Relaxed structures from a DFT study of these cases:
- N on O's site with added H near the interface of amorphous SiO2 on amorphous InGaZnO4
- N on O's site near the interface of amorphous SiO2 on amorphous InGaZnO4

They can include metastable forms and reference structures, such as a clean host or a free molecule. Learned potentials proposed many of the starting structures, and made any amorphous part.

A periodic cell (Ga20HIn20NO149Si35Zn20, charge +2), relaxed in r2SCAN:
246
Lattice="11 0 0 0 11 0 0 0 26.3236" pbc="T T T"
O 6.855 4.582 0.045
Si 9.3 10.153 0.089
O 7.601 10.028 0.167
O 6.661 1.936 0.393
O 4.585 10.338 0.354
O 9.736 0.604 0.526
Zn 8.775 2.192 0.646
O 4.594 3.825 0.586
Zn 0.459 5.813 0.589
O 1.534 7.5 0.557
Ga 6.249 0.202 0.748
O 2.048 2.589 0.733
O 1.887 10.46 0.813
In 5.416 5.852 0.966
O 9.572 6.015 1.111
O 9.979 9.068 1.13
O 6.757 7.457 1.169
Zn 2.969 3.963 1.932
Ga 0.824 8.861 1.862
In 8.718 7.604 2.035
In 1.73 1.104 2.17
O 9.039 3.194 2.265
O 1.022 4.823 2.274
Zn 4.462 9.568 2.454
O 6.055 10.941 2.535
O 4.276 5.507 2.693
O 2.483 8.579 2.838
Ga 10.618 3.74 2.954
O 3.388 0.049 3.235
O 6.004 2.988 3.198
O 10.771 7.639 3.187
O 0.602 10.43 3.167
O 3.17 2.642 3.37
O 0.515 2.217 3.559
Zn 7.834 2.579 3.607
Zn 3.524 7.113 3.599
Ga 5.507 4.625 3.824
O 8.087 8.615 3.806
In 4.937 1.336 3.902
Zn 0.671 6.051 3.895
O 6.991 5.747 4.015
O 4.975 8.393 3.989
Zn 7.277 10.374 3.97
Ga 2.152 9.981 4.141
O 8.495 0.867 4.341
O 10.154 4.726 4.534
In 10.59 0.67 4.72
Zn 6.585 7.536 4.662
O 2.331 6.301 4.905
Ga 2.392 2.354 5.013
In 9.861 8.321 4.973
O 5.921 0.012 5.312
O 1.778 0.658 5.421
O 4.754 4.779 5.492
In 8.198 5.126 5.621
O 7.233 3.201 5.655
O 2.669 9.13 5.679
Zn 4.831 9.365 5.807
O 4.186 2.086 5.857
O 10.797 9.894 5.885
O 1.72 3.724 6.036
Zn 10.773 3.766 6.206
Ga 3.045 5.027 6.213
O 0.145 7.063 6.205
O 8.524 7.191 6.243
O 10.081 1.952 6.345
In 7.873 1.275 6.435
Ga 1.883 7.619 6.378
O 5.987 7.907 6.659
Ga 5.526 3.539 6.753
O 8.223 10.257 6.971
Ga 4.501 0.951 7.338
In 1.921 10.593 7.255
O 9.42 4.828 7.388
O 3.068 6.531 7.361
Ga 7.519 8.615 7.519
O 6.591 4.929 7.633
Ga 10.02 6.679 7.649
O 4.197 10.158 7.566
O 6.053 1.831 7.721
Zn 9.999 9.934 7.728
O 3.864 4.071 7.779
Zn 5.22 6.473 7.815
O 1.537 8.697 8.161
O 2.901 1.294 8.331
Zn 10.412 1.795 8.315
O 0.311 0.104 8.528
O 8.453 2.162 8.465
O 9.218 8.17 8.523
Ga 2.576 3.081 8.618
Ga 7.955 4.02 8.619
O 0.725 3.254 8.787
O 0.379 6.142 8.897
O 6.826 9.191 9.195
In 2.23 7.087 9.292
Ga 6.793 1.41 9.54
O 4.356 7.348 9.479
In 4.811 9.55 9.584
Ga 10.9 4.584 9.746
O 5.167 0.59 9.995
O 6.734 3.299 10.006
O 9.059 4.69 10.034
Zn 0.972 9.621 9.985
O 3.281 3.101 10.413
O 6.886 6.698 10.534
In 8.439 8.807 10.519
O 2.913 9.969 10.625
O 10.221 10.011 10.698
In 3.211 1.022 10.814
O 7.907 0.766 10.94
Zn 5.181 3.708 11.06
Ga 5.186 6.861 11.102
O 1.517 7.886 11.13
O 10.065 2.45 11.332
Ga 8.17 5.731 11.336
O 0.791 4.873 11.379
Ga 10.507 0.644 11.523
In 8.045 2.729 11.706
Zn 2.613 4.431 11.656
O 9.324 7.109 11.671
O 1.301 1.096 11.803
N 4.349 5.333 11.857
O 4.844 8.469 11.987
O 5.889 2.427 12.37
In 0.318 6.788 12.44
O 7.585 9.184 12.429
O 7.691 4.564 12.646
Zn 10.913 3.635 12.655
In 2.83 8.867 12.652
Zn 7.936 0.085 12.848
O 3.699 1.036 12.948
O 9.941 10.917 13.235
O 4.661 5.503 13.316
Ga 5.874 9.116 13.444
O 6.073 0.002 13.486
Si 5.21 1.394 13.47
O 2.317 6.871 13.476
Zn 8.591 7.866 13.483
O 10.399 5.311 13.641
O 10.472 8.253 13.733
O 2.415 4.266 13.831
O 1.365 10.034 13.81
In 1.762 1.135 13.877
O 8.265 2.044 13.892
O 10.975 2.422 14.129
Si 3.22 5.714 14.144
Si 10.766 9.784 14.105
In 6.67 3.705 14.361
O 6.815 7.783 14.425
O 4.178 9.195 14.457
H 2.508 3.597 14.551
O 5.286 2.269 14.808
Si 9.538 2.37 14.89
Si 9.85 5.314 15.166
O 9.097 3.881 15.398
O 8.75 6.506 15.381
O 6.396 5.296 15.514
O 2.328 1.964 15.639
Si 7.11 6.7 15.629
O 10.262 9.968 15.629
O 3.526 5.87 15.688
Si 4.153 9.68 16.038
O 0.107 5.475 16.142
O 9.679 1.447 16.185
O 5.434 10.633 16.258
O 2.812 10.518 16.393
O 7.898 10.675 16.731
Si 9.484 10.918 16.688
Si 2.559 1.047 16.957
O 4.478 3.811 17.026
O 6.742 7.356 17.054
O 4.328 8.454 17.065
Si 3.679 5.193 17.167
Si 6.493 0.219 17.324
O 6.36 1.843 17.399
O 2.167 4.953 17.706
Si 0.612 5.425 17.675
O 1.281 1.087 17.937
O 3.815 1.477 17.885
Si 4.998 2.577 17.926
Si 5.367 7.534 17.909
O 4.557 6.151 18.122
O 10.113 10.671 18.14
O 0.493 6.931 18.261
O 10.66 4.422 18.505
O 6.268 10.684 18.834
Si 0.089 0.688 18.942
O 10.172 1.968 19.308
O 5.821 8.16 19.33
O 5.294 3.125 19.419
O 2.504 8.018 19.619
Si 1.023 7.359 19.721
Si 10.405 3.478 19.8
Si 5.76 9.663 19.971
O 0.642 10.999 20.283
O 0.048 8.432 20.437
O 4.2 9.888 20.352
O 3.145 4.24 20.452
O 1.129 6.02 20.613
O 0.719 3.462 20.738
Si 4.702 3.905 20.693
O 9.133 4.002 20.671
Si 3.242 8.711 20.896
O 5.424 5.338 20.95
Si 1.744 4.628 21.136
Si 0.594 9.726 21.271
O 6.572 9.83 21.349
O 4.027 7.559 21.724
O 2.087 9.379 21.81
O 4.875 3.007 22.024
Si 5.057 6.388 22.127
Si 8.784 3.969 22.251
O 7.467 3.082 22.531
O 6.455 7.062 22.54
O 10.68 10.026 22.548
O 1.913 4.784 22.728
O 8.543 5.466 22.873
O 8.9 8.118 22.859
Si 6.628 10.417 22.875
O 5.969 0.887 22.965
Si 6.037 2.486 23.017
O 10.093 3.432 23.034
Si 7.899 6.911 23.209
O 8.209 10.656 23.166
O 4.399 5.542 23.376
Si 9.388 9.588 23.379
Si 2.936 5.066 23.929
O 5.956 9.459 23.98
O 5.719 2.992 24.528
Si 10.517 3.458 24.597
O 0.685 2.36 24.817
O 2.942 3.684 24.793
O 2.413 6.338 24.805
O 7.678 6.919 24.837
O 9.732 9.575 24.959
O 2.814 9.104 25.145
O 2.943 0.936 25.211
O 10.873 4.948 25.199
Si 2.184 2.39 25.439
O 9.094 3.202 25.378
In 8.706 5.292 25.747
In 6.292 8.41 25.661
Si 2.76 7.59 25.772
Si 3.045 10.49 25.983
Si 5.896 3.269 26.104
O 4.323 7.352 26.28

A periodic cell (Ga20HIn20NO149Si35Zn20, charge +2), relaxed in r2SCAN:
246
Lattice="11 0 0 0 11 0 0 0 26.3236" pbc="T T T"
Si 9.318 10.113 0.103
O 7.624 9.997 0.193
O 4.706 10.29 0.152
O 6.715 1.91 0.423
O 9.778 0.572 0.481
Zn 0.463 5.8 0.536
O 1.556 7.486 0.516
Zn 8.831 2.162 0.572
O 4.639 3.774 0.575
Ga 6.269 0.175 0.73
O 2.131 2.531 0.711
O 2.034 10.423 0.809
In 5.418 5.817 0.914
O 9.562 6.028 0.989
O 6.657 7.488 1.158
O 10.01 9.058 1.159
Ga 0.904 8.779 1.849
Zn 3.012 3.898 1.93
In 8.653 7.588 1.881
In 1.846 1.041 2.162
O 9.055 3.246 2.155
O 1.07 4.77 2.185
O 6.037 10.848 2.506
Zn 4.573 9.448 2.606
O 4.297 5.45 2.668
Ga 10.679 3.668 2.841
O 2.679 8.508 2.817
O 10.944 7.543 3.085
O 0.691 10.301 3.148
O 6.001 2.897 3.184
O 3.475 10.986 3.301
O 0.477 2.098 3.372
Zn 7.848 2.519 3.417
O 3.17 2.576 3.408
Zn 3.664 7.042 3.673
O 8.152 8.595 3.654
Ga 5.541 4.563 3.784
Zn 0.799 5.962 3.824
Zn 7.381 10.336 3.846
O 7.004 5.688 3.892
In 5 1.263 3.992
Ga 2.227 9.89 4.116
O 8.518 0.883 4.234
O 5.109 8.299 4.207
O 10.299 4.626 4.456
In 10.605 0.656 4.631
Zn 6.81 7.475 4.764
In 9.942 8.239 4.778
O 2.392 6.248 4.924
Ga 2.491 2.263 5.096
O 6.149 10.958 5.297
O 1.701 0.615 5.404
In 8.356 5.002 5.368
O 4.763 4.685 5.45
O 7.243 3.225 5.626
O 2.644 9.115 5.702
O 10.426 9.925 5.795
O 4.181 1.905 5.926
O 8.561 7.03 5.88
Zn 5 9.39 5.904
O 1.759 3.652 6.073
O 0.184 7.101 6.13
Zn 10.813 3.713 6.215
Ga 3.083 4.986 6.219
In 7.878 1.282 6.339
O 10.068 1.92 6.285
Ga 1.923 7.578 6.388
Ga 5.589 3.572 6.759
O 6.108 7.989 6.922
In 1.953 10.59 7.238
O 9.419 4.834 7.302
O 3.118 6.509 7.386
Ga 9.954 6.691 7.475
Ga 4.511 0.986 7.637
O 6.094 1.909 7.643
O 4.234 10.155 7.593
O 8.013 10.575 7.623
O 6.519 4.958 7.72
Zn 9.936 9.939 7.67
O 3.861 4.023 7.755
Zn 5.213 6.489 7.878
Ga 7.46 8.809 7.857
O 1.568 8.721 8.169
Zn 10.388 1.768 8.279
O 9.172 8.176 8.31
O 2.793 1.291 8.36
O 8.497 2.285 8.42
O 0.283 0.068 8.46
Ga 2.498 3.101 8.554
Ga 7.959 4.101 8.599
O 0.656 3.279 8.77
O 0.357 6.189 8.751
In 2.163 7.092 9.304
Ga 6.911 1.45 9.356
O 4.285 7.399 9.562
O 5.127 0.671 9.717
Ga 10.843 4.682 9.654
O 6.818 8.944 9.65
In 4.737 9.576 9.667
O 6.777 3.275 10.012
O 9.021 4.882 9.966
Zn 0.971 9.697 9.956
H 6.896 7.486 10.146
O 3.273 3.136 10.323
O 6.704 6.585 10.575
O 2.888 10.079 10.691
O 7.798 0.683 10.801
In 3.166 1.112 10.853
Zn 5.159 3.704 10.907
In 8.404 9.648 10.892
O 10.376 10.267 10.868
O 1.499 7.984 11.127
Ga 4.976 6.88 11.227
O 0.699 5.008 11.277
O 9.931 2.54 11.436
Ga 8.211 5.802 11.378
Zn 2.502 4.377 11.598
O 9.193 7.282 11.749
Ga 10.627 0.86 11.784
In 7.919 2.608 11.797
N 4.307 5.254 11.826
O 1.339 1.52 11.914
O 4.833 8.539 12.037
O 5.82 2.433 12.345
In 0.266 6.894 12.414
O 7.589 4.584 12.581
Zn 10.913 3.779 12.66
In 2.763 8.933 12.759
O 7.67 9.424 12.831
O 3.675 1.047 12.954
O 4.542 5.305 13.308
O 9.959 0.041 13.391
O 2.278 6.789 13.438
Si 5.153 1.439 13.497
O 2.237 4.089 13.544
O 6.007 0.065 13.621
O 10.321 5.439 13.626
Zn 8.647 7.914 13.606
Ga 5.83 9.163 13.551
Zn 7.971 0.155 13.8
O 10.564 8.397 13.765
O 1.436 10.266 13.775
In 1.9 1.726 13.982
O 8.208 2.106 14.018
Si 2.996 5.455 14.054
O 10.892 2.568 14.157
In 6.284 3.965 14.169
Si 10.899 9.922 14.173
O 6.685 7.708 14.391
O 4.113 9.181 14.496
O 5.166 2.374 14.787
Si 9.499 2.523 14.976
Si 9.832 5.426 15.172
O 8.72 6.632 15.359
O 9.095 4.019 15.474
O 6.409 5.294 15.619
O 3.392 5.58 15.591
Si 7.065 6.727 15.642
O 10.416 10.081 15.719
O 2.194 1.912 15.933
O 0.102 5.617 16.127
Si 4.084 9.618 16.091
O 9.688 1.561 16.247
O 5.404 10.535 16.257
O 7.908 10.742 16.424
O 2.763 10.421 16.526
Si 9.505 0.012 16.681
Si 2.49 0.92 17.146
O 4.402 3.665 17.088
Si 3.607 5.051 17.119
O 6.722 7.399 17.06
O 4.273 8.362 17.067
Si 6.523 0.136 17.24
O 6.314 1.734 17.403
O 2.107 4.912 17.727
Si 0.591 5.482 17.663
Si 5.319 7.445 17.896
O 3.795 1.335 18.031
Si 4.963 2.455 17.984
O 4.531 6.044 18.007
O 1.244 0.891 18.168
O 9.898 10.751 18.207
O 0.556 6.986 18.263
O 10.569 4.53 18.479
O 6.494 10.473 18.71
Si 10.922 0.699 19.056
O 10.083 2.061 19.28
O 5.771 8.036 19.337
O 5.348 3.033 19.448
O 2.595 8.084 19.579
Si 1.138 7.382 19.71
Si 10.338 3.57 19.766
Si 5.88 9.57 19.904
O 4.344 9.928 20.289
O 3.134 4.045 20.419
O 0.308 0.041 20.464
O 0.156 8.413 20.473
O 1.309 6.03 20.567
O 0.666 3.513 20.674
Si 4.705 3.834 20.685
O 9.106 4.11 20.689
Si 3.332 8.798 20.843
O 5.314 5.328 20.88
Si 1.776 4.583 21.086
Si 0.619 9.721 21.328
O 6.716 9.761 21.262
O 4.055 7.628 21.718
O 2.19 9.554 21.7
O 4.921 2.997 22.048
Si 5.033 6.39 22.07
Si 8.808 3.966 22.274
O 6.483 6.975 22.437
O 7.512 3.049 22.528
O 1.931 4.717 22.683
O 10.835 9.82 22.715
Si 6.747 10.368 22.784
O 6.066 0.832 22.867
O 8.907 8.045 22.86
Si 6.09 2.428 23.001
O 10.147 3.411 22.988
O 8.543 5.41 23.029
O 8.33 10.612 23.088
Si 7.862 6.886 23.229
O 4.387 5.557 23.334
Si 9.438 9.49 23.406
Si 2.935 5.049 23.888
O 6.077 9.391 23.864
O 5.766 2.879 24.529
Si 10.565 3.426 24.556
O 2.375 6.326 24.737
O 0.732 2.336 24.799
O 2.975 3.682 24.778
O 7.587 6.926 24.842
O 9.696 9.465 24.995
O 2.831 9.082 25.082
O 2.985 0.913 25.153
O 10.905 4.915 25.158
O 9.127 3.164 25.307
Si 2.237 2.366 25.413
In 8.711 5.262 25.623
In 6.205 8.452 25.638
Si 2.76 7.567 25.706
Si 3.123 10.464 25.914
Si 5.941 3.223 26.094
O 4.315 7.293 26.195
O 6.882 4.554 26.321

A periodic cell (Ga20HIn20NO149Si35Zn20, charge +2), relaxed in r2SCAN:
246
Lattice="11 0 0 0 11 0 0 0 26.3236" pbc="T T T"
O 6.879 4.552 0.004
Si 9.324 10.116 0.09
O 4.731 10.306 0.103
O 7.631 9.996 0.187
O 9.784 0.579 0.446
O 6.727 1.912 0.463
Zn 0.471 5.815 0.506
O 1.561 7.505 0.52
Zn 8.847 2.167 0.589
O 4.638 3.774 0.583
Ga 6.276 0.171 0.737
O 2.134 2.536 0.712
O 2.072 10.433 0.828
In 5.412 5.822 0.905
O 9.575 6.059 0.966
O 6.647 7.494 1.149
O 10.019 9.073 1.156
Zn 3.022 3.904 1.936
In 8.646 7.601 1.861
Ga 0.914 8.8 1.855
O 9.067 3.303 2.131
In 1.884 1.055 2.18
O 1.089 4.795 2.156
O 6.035 10.823 2.51
O 4.314 5.465 2.672
Zn 4.595 9.439 2.676
Ga 10.694 3.701 2.825
O 2.711 8.513 2.835
O 10.965 7.585 3.106
O 5.985 2.906 3.167
O 0.706 10.312 3.159
O 0.477 2.12 3.334
O 3.16 2.572 3.408
Zn 7.851 2.616 3.41
O 3.496 10.984 3.353
O 8.14 8.603 3.619
Zn 3.682 7.038 3.696
Ga 5.574 4.581 3.78
Zn 0.826 5.992 3.778
Zn 7.44 10.372 3.822
O 7.046 5.694 3.878
In 5.035 1.263 4.013
Ga 2.233 9.889 4.135
O 8.525 0.954 4.171
O 5.117 8.29 4.291
O 10.343 4.677 4.438
In 10.603 0.705 4.604
Zn 6.834 7.474 4.76
In 9.912 8.283 4.775
O 2.396 6.242 4.928
Ga 2.509 2.26 5.11
O 6.23 10.958 5.304
O 1.669 0.625 5.413
O 4.795 4.696 5.441
In 8.398 5.043 5.406
O 7.297 3.265 5.553
O 2.545 9.106 5.735
O 10.112 10.042 5.771
O 4.177 1.866 5.909
O 8.527 7.07 5.887
Zn 5.086 9.393 5.956
O 1.833 3.643 6.144
O 10.091 2.014 6.231
Zn 10.882 3.803 6.194
O 0.116 7.216 6.168
In 7.92 1.329 6.282
Ga 3.148 5.019 6.27
Ga 1.879 7.532 6.354
Ga 5.664 3.644 6.762
O 6.157 8.056 7.077
O 9.527 4.906 7.32
In 2.006 10.629 7.252
O 2.793 6.412 7.47
Ga 9.92 6.795 7.529
O 4.227 10.217 7.539
Ga 4.563 1.051 7.644
O 6.158 1.967 7.572
O 6.708 4.967 7.655
Zn 9.918 10.068 7.688
O 3.984 4.047 7.759
O 7.927 10.797 7.824
Ga 7.444 8.986 7.972
Zn 10.473 1.887 8.213
O 9.159 8.331 8.314
O 1.567 8.837 8.278
O 0.295 0.173 8.43
O 2.822 1.359 8.369
O 8.589 2.307 8.412
Zn 5.838 6.575 8.375
Ga 2.546 3.186 8.492
Ga 8.016 4.061 8.627
O 0.712 3.404 8.752
O 0.214 6.42 8.948
Ga 7.047 1.312 9.247
In 2.158 7.168 9.342
O 4.263 7.466 9.548
O 5.167 0.699 9.623
Ga 10.845 4.77 9.63
In 4.738 9.603 9.601
O 6.771 9.059 9.71
Zn 0.943 9.782 9.9
O 6.783 3.212 9.951
O 9.03 4.861 9.991
O 3.294 3.219 10.287
O 6.533 6.314 10.324
O 2.886 10.157 10.62
In 3.184 1.198 10.749
O 7.849 0.647 10.819
Zn 5.207 3.808 10.856
In 8.378 9.557 10.939
O 10.373 10.2 10.881
Ga 8.034 5.826 11.248
Ga 5.022 6.93 11.186
O 0.689 5.028 11.297
O 1.643 7.965 11.303
O 9.915 2.531 11.422
Zn 2.496 4.413 11.567
Ga 10.593 0.845 11.722
In 7.887 2.603 11.711
O 9.049 7.295 11.718
O 1.33 1.46 11.848
N 4.264 5.321 11.848
O 4.858 8.583 12.034
O 5.779 2.415 12.297
In 0.135 6.938 12.269
O 7.587 4.579 12.54
Zn 10.826 3.796 12.622
In 2.839 9.286 12.624
O 3.661 0.913 12.882
O 7.678 9.413 12.913
O 4.545 5.303 13.328
O 9.937 0.06 13.364
Si 5.113 1.417 13.443
O 2.324 3.903 13.507
O 5.992 0.065 13.631
O 10.329 5.481 13.612
Zn 8.617 7.874 13.642
Ga 5.832 9.15 13.567
O 10.564 8.395 13.723
Zn 7.95 0.192 13.761
O 2.147 6.563 13.756
O 1.403 10.315 13.796
In 1.869 1.673 13.928
O 8.176 2.149 14.017
O 10.885 2.585 14.13
In 6.359 3.877 14.143
Si 3.073 5.194 14.127
Si 10.86 9.932 14.139
O 6.624 7.655 14.406
O 4.068 9.178 14.47
H 1.79 6.894 14.595
O 5.076 2.378 14.719
Si 9.497 2.527 14.956
Si 9.838 5.436 15.155
O 8.702 6.623 15.353
O 9.123 4.025 15.474
O 6.425 5.212 15.6
Si 7.033 6.665 15.637
O 3.414 5.396 15.655
O 10.376 10.053 15.687
O 2.231 1.834 15.883
O 0.116 5.634 16.116
Si 4.059 9.565 16.079
O 9.677 1.542 16.21
O 5.385 10.468 16.265
O 7.889 10.721 16.407
O 2.736 10.344 16.549
Si 9.483 10.996 16.655
O 4.253 8.267 17.004
Si 2.479 0.864 17.125
O 6.697 7.309 17.071
Si 6.509 0.083 17.234
O 4.386 3.584 17.197
Si 3.59 4.957 17.211
O 6.288 1.676 17.416
Si 0.564 5.463 17.672
O 2.067 4.86 17.765
Si 5.29 7.39 17.893
O 3.774 1.241 18.048
O 1.212 0.887 18.122
Si 4.946 2.355 18.055
O 4.495 5.995 18.055
O 9.879 10.74 18.182
O 0.552 6.972 18.254
O 10.518 4.525 18.47
O 6.5 10.421 18.703
Si 10.907 0.684 19.032
O 10.072 2.047 19.27
O 5.736 8.008 19.323
O 5.332 2.909 19.529
O 2.588 8.086 19.556
Si 1.139 7.371 19.7
Si 10.309 3.557 19.762
Si 5.874 9.536 19.901
O 4.344 9.912 20.291
O 0.31 0.017 20.43
O 3.119 3.993 20.425
O 1.33 6.016 20.546
O 0.149 8.391 20.466
O 0.641 3.517 20.663
Si 4.685 3.774 20.726
O 9.075 4.082 20.688
Si 3.327 8.78 20.833
O 5.297 5.272 20.887
Si 1.768 4.567 21.083
Si 0.612 9.705 21.313
O 6.717 9.732 21.251
O 4.046 7.596 21.69
O 2.181 9.533 21.689
O 4.88 2.976 22.112
Si 5.026 6.362 22.059
Si 8.786 3.948 22.277
O 6.479 6.949 22.407
O 7.484 3.038 22.536
O 1.922 4.717 22.677
O 10.823 9.811 22.695
Si 6.744 10.345 22.772
O 6.058 0.807 22.86
O 8.898 8.03 22.855
Si 6.076 2.401 23.029
O 10.129 3.393 22.985
O 8.532 5.397 23.023
O 8.324 10.597 23.079
Si 7.847 6.872 23.221
O 4.376 5.557 23.337
Si 9.431 9.474 23.398
O 6.076 9.355 23.839
Si 2.92 5.057 23.889
O 5.77 2.834 24.563
Si 10.555 3.424 24.552
O 2.359 6.341 24.73
O 0.729 2.342 24.797
O 2.965 3.695 24.783
O 7.565 6.914 24.832
O 9.696 9.453 24.985
O 2.978 0.922 25.147
O 10.897 4.919 25.14
O 2.828 9.095 25.079
O 9.121 3.167 25.31
Si 2.232 2.373 25.416
In 8.706 5.262 25.626
In 6.193 8.46 25.635
Si 2.756 7.58 25.701
Si 3.137 10.476 25.91
Si 5.946 3.213 26.12
O 4.311 7.294 26.179

A periodic cell (Ga20HIn20NO149Si35Zn20, charge +2), relaxed in r2SCAN:
246
Lattice="11 0 0 0 11 0 0 0 26.3236" pbc="T T T"
O 6.88 4.557 0
Si 9.327 10.143 0.068
O 4.712 10.304 0.091
O 7.636 10.012 0.193
O 9.79 0.608 0.406
O 6.693 1.917 0.41
Zn 0.488 5.811 0.421
Zn 8.811 2.173 0.533
O 4.618 3.801 0.54
O 1.566 7.511 0.542
Ga 6.255 0.179 0.706
O 2.108 2.521 0.66
O 2.073 10.429 0.821
In 5.427 5.823 0.917
O 9.601 6.07 0.912
O 6.66 7.495 1.138
O 10.043 9.111 1.131
In 8.683 7.624 1.779
Zn 2.994 3.895 1.87
Ga 0.904 8.828 1.85
O 9.018 3.333 2.053
O 1.053 4.775 2.08
In 1.859 1.064 2.153
O 6.001 10.832 2.478
O 4.261 5.462 2.644
Zn 4.544 9.464 2.65
Ga 10.64 3.699 2.762
O 2.666 8.54 2.865
O 5.923 2.914 3.122
O 10.919 7.618 3.106
O 0.681 10.348 3.132
O 0.44 2.139 3.289
O 3.129 2.558 3.341
Zn 7.801 2.685 3.354
O 3.481 10.979 3.387
O 8.112 8.64 3.504
Zn 0.748 5.972 3.647
Zn 3.63 7.032 3.635
Zn 7.482 10.434 3.729
Ga 5.482 4.56 3.779
O 6.986 5.632 3.775
In 5.027 1.264 3.989
O 8.509 1.032 4.091
Ga 2.179 9.934 4.164
O 5.075 8.283 4.26
O 10.267 4.692 4.372
Zn 6.805 7.45 4.491
In 10.565 0.726 4.557
O 2.326 6.167 4.82
In 9.811 8.291 4.76
Ga 2.482 2.279 5.055
O 6.288 10.988 5.248
O 1.644 0.642 5.377
In 8.32 5.056 5.377
O 7.243 3.263 5.498
O 4.743 4.742 5.464
O 9.889 10.097 5.693
O 8.355 7.096 5.788
O 2.222 9.091 5.766
O 4.182 1.968 5.861
Zn 5.24 9.4 5.885
O 1.758 3.673 6.008
Zn 10.825 3.804 6.123
Ga 1.79 7.389 6.126
O 10.067 2.006 6.208
O 10.997 7.308 6.215
In 7.894 1.33 6.25
Ga 3.082 4.964 6.313
Ga 5.61 3.608 6.722
In 1.941 10.634 7.241
O 9.483 4.919 7.258
O 5.97 8.132 7.296
O 4.194 10.281 7.263
O 2.699 6.461 7.398
O 6.135 1.97 7.548
Ga 4.523 1.072 7.593
O 6.681 4.897 7.636
Ga 9.855 6.764 7.56
Zn 9.748 10.073 7.611
O 3.886 4.026 7.803
O 7.812 10.778 7.863
Ga 7.357 8.965 8.128
Zn 10.476 1.849 8.188
O 2.778 1.303 8.319
O 9.083 8.298 8.297
O 0.194 0.049 8.36
O 8.579 2.261 8.377
Zn 5.828 6.481 8.351
Ga 7.978 3.998 8.644
Ga 2.559 3.085 8.669
O 0.716 3.372 8.743
O 2.193 9.197 8.796
O 0.207 6.433 8.911
Ga 7.013 1.242 9.232
In 2.142 7.171 9.33
In 4.533 9.469 9.254
O 5.102 0.597 9.492
Ga 10.881 4.76 9.623
O 4.251 7.305 9.588
O 6.632 9.06 9.832
O 6.797 3.138 9.963
O 9.065 4.81 9.957
Zn 0.77 9.692 9.986
O 6.644 6.258 10.237
O 3.317 3.01 10.411
O 7.785 0.648 10.837
Zn 5.233 3.669 10.918
O 10.219 10.218 10.854
In 3.37 0.956 10.951
In 8.244 9.574 11.049
Ga 5.144 6.777 11.14
O 0.765 5.023 11.248
Ga 8.112 5.803 11.238
O 1.466 8.087 11.208
O 3.632 9.9 11.228
O 10.007 2.498 11.465
Zn 2.571 4.352 11.613
In 7.956 2.575 11.745
H 4.727 9.07 11.723
Ga 10.604 0.785 11.77
O 1.407 1.124 11.839
N 4.357 5.223 11.84
O 9.069 7.272 11.764
O 5.108 8.274 12.27
O 5.864 2.399 12.368
In 0.218 6.884 12.356
O 7.614 4.573 12.523
Zn 10.979 3.783 12.654
In 2.715 8.837 12.933
O 3.701 1.174 13.06
O 7.722 9.412 13.059
O 4.56 5.282 13.326
O 10.01 0.007 13.425
O 2.221 4.102 13.537
O 2.28 6.776 13.467
Si 5.207 1.465 13.575
O 10.345 5.425 13.606
O 5.997 0.048 13.669
Zn 8.655 7.818 13.689
O 10.577 8.345 13.764
Ga 5.91 9.146 13.796
Zn 7.984 0.178 13.89
In 1.85 1.507 13.981
O 8.287 2.093 13.992
O 1.444 10.203 13.959
O 10.972 2.525 14.123
In 6.338 4.008 14.125
Si 3.008 5.433 14.065
Si 10.875 9.859 14.228
O 6.729 7.686 14.6
O 4.124 9.146 14.584
O 5.339 2.391 14.859
Si 9.577 2.479 14.947
Si 9.91 5.387 15.168
O 8.79 6.572 15.423
O 9.207 3.969 15.477
O 3.415 5.566 15.606
O 6.493 5.217 15.683
Si 7.147 6.646 15.779
O 10.334 9.966 15.758
O 2.246 1.784 15.916
O 0.198 5.6 16.092
O 9.766 1.496 16.204
Si 4.102 9.575 16.186
O 5.391 10.546 16.291
O 7.892 10.769 16.433
O 2.772 10.32 16.677
Si 9.496 10.98 16.697
O 4.38 3.626 17.096
Si 3.624 5.03 17.132
O 4.404 8.312 17.116
Si 2.498 0.864 17.189
O 6.832 7.258 17.23
Si 6.518 0.134 17.277
O 6.312 1.719 17.485
Si 0.622 5.494 17.649
O 2.128 4.914 17.757
Si 4.946 2.442 18.019
O 4.556 5.992 18.049
Si 5.39 7.369 17.985
O 3.789 1.311 18.079
O 1.229 0.889 18.183
O 0.573 7.006 18.227
O 9.877 10.759 18.231
O 10.566 4.563 18.449
O 6.514 10.408 18.715
Si 10.9 0.725 19.063
O 10.069 2.096 19.249
O 5.789 7.988 19.429
O 5.316 3.051 19.474
O 2.599 8.097 19.564
Si 10.32 3.606 19.735
Si 1.131 7.415 19.68
Si 5.894 9.544 19.933
O 4.359 9.922 20.293
O 3.105 4.09 20.436
O 0.15 8.465 20.417
O 0.271 0.094 20.488
O 9.076 4.144 20.643
O 1.27 6.072 20.557
O 0.638 3.554 20.657
Si 4.671 3.855 20.703
Si 3.323 8.81 20.836
O 5.3 5.339 20.906
Si 1.74 4.628 21.084
Si 0.606 9.752 21.308
O 6.731 9.773 21.28
O 4.014 7.638 21.732
O 2.178 9.588 21.67
O 4.869 3.005 22.062
Si 5.002 6.407 22.084
Si 8.773 3.986 22.225
O 7.47 3.077 22.472
O 6.445 7.003 22.457
O 1.884 4.772 22.683
O 10.831 9.806 22.703
O 8.879 8.062 22.834
Si 6.754 10.394 22.792
O 6.06 0.851 22.863
O 10.108 3.407 22.93
Si 6.066 2.448 22.985
O 8.517 5.425 22.992
O 8.337 10.64 23.093
Si 7.841 6.899 23.216
O 4.351 5.578 23.348
Si 9.428 9.495 23.388
Si 2.901 5.055 23.89
O 6.083 9.418 23.871
O 5.768 2.905 24.515
Si 10.534 3.414 24.494
O 0.703 2.326 24.739
O 2.95 3.663 24.735
O 2.351 6.305 24.793
O 7.587 6.931 24.832
O 9.686 9.45 24.976
O 2.95 0.898 25.107
O 10.883 4.904 25.088
O 2.816 9.077 25.072
O 9.097 3.162 25.25
Si 2.203 2.35 25.366
In 8.702 5.251 25.596
In 6.197 8.46 25.629
Si 2.759 7.574 25.722
Si 3.123 10.466 25.888
Si 5.928 3.236 26.081
O 4.316 7.305 26.198
